{"formula": "Na3LaAc2Te6", "sg": "C2/m", "xc": "TM", "energy of mixing ΔE_mix (reference states: NaAcTe2 and NaLaTe2, both in space group R-3m) [meV atom⁻¹]": 2.455}